DFT results

When tetragonal Ag₁₆Cu₈SbP₇S₃₂ (No. 82) is calculated with r2SCANh, the calculated band gap is 1.93 eV.
We ran r²SCAN on tetragonal ZrMnPd₆ (No. 123) (remark: the magnetic order is undecided) and found that its largest atomic moment is 4.26 μB, its magnetisation is 0.43 T, its size of the spin polarisation at Fermi level is 7 % and its lead of parallel spins over the best other order is -2 meV per magnetic atom.
We ran r2SCAN+D4 on trigonal GeSb₄Se₇ (No. 164) and found that its density is 5.81 g/cm³ and its energy above competing phases is 28 meV/atom.
When interstitial P in Rh2WO6 (P42/mnm) is calculated with r²SCAN, the binding energy of one added P atom is -3.05 eV, the volume that one added P atom takes up is 23.9 Å³ and the change of the cell's net moment with one P atom added is 0.99 μB.
We ran r2SCAN+rVV10 on cubic Ba₂CdTeO₆ (No. 225) and found that its shear modulus is 67 GPa and its Young's modulus is 171 GPa.
We ran r2SCAN+rVV10 on tetragonal Ba₁₀Bi₄O₃ (No. 139) and found that its mean linear thermal expansion at 300 K in the full quasi-harmonic approximation by r2SCAN is 19.2 10⁻⁶/K and its share of the positive part of the expansion at 300 K that modes with a negative Grüneisen parameter cancel, by r2SCAN is 0.00 %.
When La2O3 (C-form, Ia-3) is measured, the optical gap is 5.6 eV (film, onset of strong absorption, UV absorption edge). When cubic lanthanum oxide is calculated with HSE, the calculated least direct gap is 5.10 eV.
We ran HSE on monoclinic Cu₂CdSiSeS₃ (No. 8) and found that its energy of formation is -0.62 eV per atom.
When the (100) surface of zircon (ZrSiO₄) is calculated with r2SCAN+rVV10, the semilocal electron affinity is 2.92 eV and the semilocal ionisation energy is 8.19 eV.
When orthorhombic LiCa₄Ag₃ (No. 25) is calculated with GGA-PBEsol, the net moment is 0.00 μB per atom.
Measurements on Pt0.3Ni0.7 (alloy, Fm-3m) find a formation enthalpy of -7.811 kJ/mol (298 K, solid solution, from solid Pt and Ni). We ran r²SCAN on Ni7Pt3 (Pmm2) and found that its energy of formation is -0.03 eV per atom.
We ran the study of adsorption in HSE06+D4 (starting from r2SCAN's structures) on an orthorhombic Zr₄AlN₂(130) slab (No. 63) and found that its adsorption energy of O by HSE06+D4 is -3.06 eV.